Computed values

amorphous InGaZnO4, Zn atom (bonded to 5 O; to 4 O without the defect; 3.25 Å from the defect) at an O vacancy with one H 2.3 Å away (charge -1; as H on metal; the missing O was bonded to 1 In and 2 Ga; the metals nearest to the vacant site are Ga at 1.5 Å, Zn at 1.6 Å, Zn at 2.3 Å, Ga at 2.5 Å and Ga at 3.0 Å) by r2SCAN (remark: not checked against measurements; a learned potential made the glass; metals trap two of the electrons, and in HSE06 such forms are almost never as stable as charge +1; without the cell's charged background, about 0.2 eV higher per unit of positive charge; with the core hole its sign may differ) => ΔE_B(Zn 1s, initial state) with respect to the pristine-film Zn average -0.22 eV, initial-state contribution to the Zn 1s binding energy shift, referenced to the same atom with no defect present -0.27 eV
Sc-Al compound ScAl (Pm-3m), Co atom occupying an Al lattice site, chemical potentials bounded by the elemental phases or spontaneous vacancy formation, competing compounds not considered by RPBE on r2SCAN geometries (remark: not checked against measurements) => solution energy of Co under Sc-rich conditions, relative to bulk Co -0.73 eV, solution energy of Co under Al-rich conditions, relative to bulk Co 0.14 eV
reaction of adsorbed ZrCl4 with adsorbed AlCl3 to adsorbed AlCl4 and adsorbed ZrCl3 on Al-terminated D0₂₃-ZrAl3(110) by rev-vdW-DF2 (remark: a much lower path may exist; further bonds break past the saddle) => stretched Zr-Cl bond length in the TS geometry (bond breaking) 3.18 Å, TS Cl···Al distance (bond formation) 2.59 Å, transition-state imaginary-mode wavenumber with immobile slab atoms, sign dropped 121 cm⁻¹, net Bader charge of the adsorbate at the transition state -2.54 e, ΔZPE‡ (forward) -0.01 eV
H-terminated Ge(100)-(2×1) (one H per dimer atom), etch step (*Ge)2(*GeH)Ge(NH2) + H2O(g) → (*Ge)2Ge(NH2)(OH) + *GeH2 (H2O breaking the Ge-Ge dimer bond), periodic slab with a lateral area of 1.28 nm² by HSE06-D3(BJ)//r2SCAN+rVV10 with a ωB97M-V cluster correction (remark: not checked against measurements) => pre-reaction adsorption energy (negative = favorable) -0.40 eV, ΔE (separated reactants → product) -0.20 eV
reaction Co(EtCp)2* → Co(EtCp)* + (EtCp)* on Si-terminated CoSi2(111) precovered with 16.1 Si per nm², simulation cell of 1.49 nm² in the surface plane by rev-vdW-DF2 (remark: this method missed its lab check on clean surfaces' barriers; DFT didn't follow the whole path) => forward activation barrier from the adsorbed reactant 1.87 eV, apparent activation energy relative to the gas-phase reactant 0.12 eV
amorphous In-Ga-Zn oxide (In:Ga:Zn = 4:2:3), O atom (bonded to 2 In and 2 Zn; 3.21 Å from the defect) at an O vacancy holding one H (charge -1; as H on metal; the missing O was bonded to 1 In, 1 Ga and 1 Zn; nearest metals Ga at 1.8 Å, Zn at 2.5 Å, In at 2.6 Å, Zn at 3.0 Å and In at 3.5 Å) by r2SCAN (remark: such values missed their lab check; a learned potential made the glass; it may ionize in a larger cell; metals trap two of the electrons, and in HSE06 such forms are almost never as stable as charge +1) => oxygen-17 quadrupolar coupling C_Q -2.48 MHz, asymmetry η_Q of the quadrupole coupling tensor 0.19
a free-standing (010) film of 4 cation layers cut from polar orthorhombic (Pca21) HfO2, polar axis c, with 2 H2O taken up on each face per 26 Å² cell by r2SCAN+rVV10 (remark: this method missed its lab check; the bare film is only metastable) => mean H2O uptake energy per molecule, relative to the adsorbate-free film (negative if downhill) -2.017 eV
single Ca atom on freestanding 1T-PtS2 monolayer with one S vacancy in the top S layer by rev-vdW-DF2 on r2SCAN+rVV10 geometries (remark: the same calculation in r2SCAN+rVV10 missed its lab check) => E_ads at the most favorable site, referenced to the isolated atom, positive for binding 3.95 eV, saddle-point energy for passing through, measured from the free-atom limit -1.58 eV, energy at the most stable site relative to an adatom on the pristine sheet -1.30 eV, E_TS for penetration vs. adatom on the pristine sheet 1.06 eV
gaseous CBr3I, name: tribromoiodomethane by binary-encounter-Bethe (BEB) theory on G0W0 levels//ωB97X-D3(BJ) (remark: not checked against measurements) => total electron-impact ionization cross section at 10 eV 0.0404 Å², total electron-impact ionization cross section at 12 eV 1.49 Å², total electron-impact ionization cross section at 15 eV 4.91 Å², total electron-impact ionization cross section at 20 eV 10.0 Å², total electron-impact ionization cross section at 30 eV 16.0 Å², total electron-impact ionization cross section at 50 eV 19.9 Å²
Mo (Im-3m), randomly placed Cu atoms on Mo sites, 6.0 per 100 lattice sites, atoms at rest, averaged over directions by r2SCAN + Kubo-Greenwood on PBEsol geometries => ρ_res 32.4 μΩ-cm, residual electrical resistivity normalized by defect concentration 5.4 μΩ cm per % of sites
reaction Ti(N(CH3)2)3(Cp)* → Ti(N(CH3)2)3* + (Cp)* on Si-terminated C54-TiSi2(111) precovered with 7.7 CH3 per nm², simulation cell of 1.82 nm² in the surface plane by harmonic transition-state theory on optB88-vdW//rev-vdW-DF2 (remark: the same calculation in rev-vdW-DF2 missed its lab check on clean surfaces' barriers; the surface itself rearranges; an adsorbed state may be short-lived; only an estimate, as no saddle converged; may be too fast, as any rise to the separated fragments isn't counted) => log10 of the forward rate coefficient in s⁻¹ at 200 °C -8.5, log10 of the forward rate coefficient in s⁻¹ at 300 °C -4.6, log10 of the forward rate coefficient in s⁻¹ at 400 °C -1.9
the reaction Si2Cl6* → 2 SiCl3* on Ni/Si-terminated NiSi(111) precovered with 1.9 Me-amd per nm², 1.54 nm² cell, Me-amd: N,N'-dimethylacetamidinate by harmonic transition-state theory on rev-vdW-DF2 (remark: this method missed its lab check on clean surfaces' barriers; the search may have missed a lower arrangement of the layer; only an estimate, as no saddle converged; may be too fast, as any rise to the separated fragments isn't counted) => log10 of the forward rate coefficient in s⁻¹ at 200 °C 5.0, log10 of the forward rate coefficient in s⁻¹ at 300 °C 6.3, log10 of the forward rate coefficient in s⁻¹ at 400 °C 7.2, log10 of the reactive uptake coefficient at 300 °C, excluding site blocking by the layer -5.3
clean β-Ga2O3(010) surface, surface Ga atom (bonded to H and 3 O; 0.2 Å below the adsorbate-free surface's top heavy atom) beside reacted B2H6 (split into B2H5 (on O) and H (on Ga)), surface coverage 0.73 nm⁻² by HSE06 ΔSCF on r2SCAN+rVV10 geometries (remark: its lab check passed, but had no case like this; the surface is metastable, as it has a lower form; other products may be lower) => Ga 2p3/2 CLS relative to the substrate component -0.50 eV
a-SiO2 surface with OH coverage of 4.1 nm⁻², etch step (*O)SiF3 + Cl2(g) → *OCl + SiClF3(g) (Cl2 breaking the last Si-O back bond; once the site has reacted with 1 HF), reaction site: Si, initial bonds to F: 1.56, 1.57 and 1.58 Å, to O: 1.59 Å, bond broken: 1.59 Å, cell area: 1.45 nm² by transition-state theory on HSE06-D3(BJ)//r2SCAN+rVV10 with a ωB97M-V cluster correction (remark: r2SCAN+rVV10 missed its lab check on barriers; a lower path may exist; one patch of a glass that a learned potential made; one site of one small amorphous model; the surface is metastable, as it has a lower form) => log10 of the reaction rate per free site in s⁻¹ from the gas phase at 1 Torr and 25 °C -58.1, log10 of the reaction rate per free site in s⁻¹ from the gas phase at 1 Torr and 250 °C -32.4, log10 of the reaction rate per free site in s⁻¹ from the gas phase at 1 Torr and 600 °C -18.6, log10 of the forward rate constant (s⁻¹) at 25 °C, starting from the adsorbed reactant -53.1, log10 of the forward rate constant (s⁻¹) at 250 °C, starting from the adsorbed reactant -25.3, log10 of the forward rate constant (s⁻¹) at 600 °C, starting from the adsorbed reactant -10.5
gas-phase dissociative ionization e⁻ + YCl2(NHtBu) → YCl(NHtBu) + Cl⁺ + 2 e⁻ by PBE0-D3(BJ)//ωB97X-D3(BJ) (remark: not checked against measurements) => thermodynamic threshold (T = 0 K) 18.29 eV
CH3CH* + O* → CH2CH* + OH* step on the (100) surface of Rh by harmonic transition-state theory on r2SCAN+rVV10//rev-vdW-DF2 (remark: the same calculation in rev-vdW-DF2 missed its lab check on barriers; a lower path, on which other bonds change too, may exist) => lg(k_f/s⁻¹) at 200 °C, site-normalised, unit coverages 0.0, lg(k_f/s⁻¹) at 300 °C, site-normalised, unit coverages 2.1, lg(k_f/s⁻¹) at 400 °C, site-normalised, unit coverages 3.6, base-10 logarithm of the per-site reverse rate constant in s⁻¹ at 300 °C and unit coverages 0.1
bare, unpassivated (-111) surface of the monoclinic polymorph of ZrO2, Cl atom (bonded to 2 Zr of the surface) of reacted WCl6 (split into Cl5W (on O and Zr) and Cl (on Zr)), surface coverage 0.75 nm⁻² by r2SCAN ΔSCF on r2SCAN+rVV10 geometries (remark: its lab check passed, but had no case like this; other products may be lower) => E_B(Cl 2p3/2) (adsorbate-free surface E_vac = 0, calibrated to one experimental line) 203.05 eV
C on Ga's site with added H near the interface of Si3N4 on the polar faces of GaN, Si3N4/GaN interface 1, gallium-polar (0001) orientation of the GaN, 3.7 Å into the GaN by TASK (remark: one site in one model; the passivant doesn't stay bonded at the defect; the same calculation in HSE06 missed its lab check) => thermodynamic charge-state transition energy (+2/0) from the valence band top of GaN 1.63 eV
amorphous oxide with a metal composition of In:Ga:Zn = 1:4:1, Zn atom (bonded to 4 O; 3.66 Å from the defect) at interstitial H (charge -1; as H on metal; nearest metals Ga at 1.7 Å, Zn at 1.9 Å, Zn at 2.6 Å, Ga at 3.1 Å and Ga at 3.3 Å) by r2SCAN (remark: such values missed their lab check; a learned potential made the glass; usually not the lowest form at this charge) => ⁶⁷Zn quadrupole coupling constant (C_Q) 21.3 MHz, asymmetry η_Q of the quadrupole coupling tensor 0.86
clean (100) surface of TiN, C atom (in C3H10NSi; bonded to 3 H and Si; one of 3 alike) of the adsorbed product of the step SiMe3(NHSiMe3) → SiMe3* + NHSiMe3*, surface coverage 0.86 nm⁻² by r2SCAN on r2SCAN+rVV10 geometries (remark: the program warned about the relaxation's electronic state; the product may have lower forms; the hole is probably overscreened in this small cell; a charge-transfer final state, so the main line may lie higher) => final-state Bader charge of C, including the core-hole charge -1.45 e, change in adsorbate Bader electron population from the ground state to the core-hole state (overestimates electron transfer) 0.71
Nb at the [1-100](11-21) STGB in hcp Ru (tilt axis [1-100], boundary plane (11-21)), solute swapped for a Ru atom 0.7 Å from the plane of the boundary, one per 0.84 nm² of boundary area by r2SCAN (remark: this method missed its lab check) => solute binding energy relative to a substitutional site in bulk Ru, negative if bound -0.33 eV
bare Co(0001), surface Co atom (bonded to 9 Co, and to C and O of the adsorbate; level with the adsorbate-free surface's top heavy atom) beside intact adsorbed CF3COOH, coverage 1.19 per nm² by r2SCAN ΔSCF on r2SCAN+rVV10 geometries (remark: its lab check passed, but had no case like this; about the mean of a spin-split line) => Co 2p3/2 CLS relative to the substrate component 0.03 eV, Co 2p3/2 XPS shift due to initial-state effects, measured from the substrate's own peak -0.07 eV, final-state relaxation term in BE(Co 2p3/2) − BE(substrate Co 2p3/2) 0.10 eV
inverse spinel SnZn2O4 (P4122), Na atom occupying a Zn lattice site, site 4a, first coordination shell 6 × O, average site–O distance 2.12 Å by r2SCAN with HSE06 band edges + a polaron self-interaction correction (remark: may be too deep; the host's gap may be too narrow; this method missed its lab check) => acceptor ionization energy (0/−) 0.86 eV, E_c − ε(0/−) 2.41 eV
gaseous PdCpH, name: (cyclopentadienyl)hydridopalladium by ωB97X-D3(BJ) => shortest center-to-ligand Pd-C distance 2.097 Å, largest Pd–C separation between centre and ligand 2.580 Å, central atom–ligand distance d(Pd–H) 1.532 Å, Cp–Pd–H bond angle 126 deg
Ga-Zn-O in the amorphous phase (Ga:Zn at. ratio 1:5), O atom (bonded to 1 Ga and 2 Zn at 1.85 to 2.05 Å), pristine structure from quench run 4 by LAK on r2SCAN geometries (remark: such values missed their lab check; a learned potential made the glass) => oxygen-17 quadrupolar coupling C_Q 3.82 MHz
4H-SiC (P63mc), Tc atom occupying a Si lattice site, 4H polytype, charge 0, spin 1/2, on the quasi-cubic site of Si, about C1 symmetry, nucleus: Si with 4 C at 1.87 to 1.89 Å, 3.1 Å from the atom with the most spin by PBEsol on HSE06 geometries => net spin within the atom's Voronoi cell 0.011 electrons
BN (F-43m), B on N's site, net spin 0 μB at charge +4 and 1 μB at charge +3 by DD-r2SCAN (remark: one charge is never the lowest (negative U); an unsure charge correction) => offset ΔQ of the potential energy curve minima for charge states +4 and +3 1.89 amu^½ Å, maximum atomic displacement between charge states +4 and +3 0.37 Å
amorphous oxide with a metal composition of In:Ga:Zn = 2:1:3, In atom (neighbours O at 2.06, 2.09, 2.21, 2.36 and 2.41 Å; H at 1.86 Å; nearest metal Zn at 3.11 Å; 1.86 Å from the defect) at interstitial H (charge -1; as H on metal; nearest metals In at 1.9 Å, In at 2.5 Å, In at 2.5 Å, Zn at 2.5 Å and Ga at 2.7 Å) by r2SCAN (remark: such values missed their lab check, which had only other elements; a learned potential made the glass; usually not the lowest form at this charge) => ¹¹⁵In nuclear quadrupole coupling constant (C_Q) 338 MHz, asymmetry η_Q of the quadrupole coupling tensor 0.51
Ti2CN (I41/amd), O interstitial migration, O on the N site with that N atom displaced, slowest direction, in the (001) plane by RPBE + harmonic transition-state theory on rescaled r2SCAN geometries and vibrations (remark: not checked against measurements; the lowest interstitial has a host atom off its site, which may take a high barrier to reach; in the undisturbed crystal it would dissolve less, bind to vacancies much more strongly and perhaps move faster; most of the impurity would be trapped at vacancies, so a measured diffusivity would be lower; reaching this path from the most stable site may cost more) => log10 diffusivity (m²/s, T = 100 °C) -34.1, log10 diffusivity (m²/s, T = 400 °C) -22.3, log10 diffusivity (m²/s, T = 800 °C) -16.9, activation energy for diffusion from the Arrhenius slope at 400 °C 1.94 eV, log₁₀ of the diffusivity prefactor in m²/s at 400 °C -7.8
titanium carbide (TiC) (Fm-3m), V_Ti–N complex, N-Ti coordination number 5, off-lattice host C, incl. vacancy formation, μ_N from NH3 with H2 as product, μ_Ti from the pure element by RPBE on rescaled r2SCAN geometries (remark: not checked against measurements) => energy of solution ΔE_sol (ZPE not included) 4.75 eV, ΔE_sol (with r2SCAN ZPE correction) 4.34 eV
diamond cubic Si (Fd-3m), Bi on Si's site next to interstitial N, charge +1, spin 1/2, about Cs symmetry, nucleus: Si with 1 N at 1.73 Å and 3 Si at 2.30 to 2.56 Å, with the most spin by DD-PBE0 on HSE06 geometries (remark: sensitive to the k-mesh) => net spin within the atom's Voronoi cell 0.290 electrons
Al2SiO5 (amorphous), reaction Si-O + H2 → Si-H + H-O of one molecule with one Si-O bond, one 1.61 Å bond screened for low product energy, nearest neighbours 4 O for the attacked Si and 1 Si plus 1 Al for the leaving O, whose bond angle is 113° by transition-state theory on r2SCAN+rVV10 (remark: not checked against measurements; a learned potential made the glass; other bonds change too; may be several orders of magnitude too high; the search is unsure in glasses with a metal; the highest of 2 saddles; no tunnelling or back reaction) => log10(k/s⁻¹) at 25 °C, with the molecule already next to the bond -18.5, log10 of the number of reactions per bond per second at 25 °C when equilibrated with the gas at 1 bar -22.0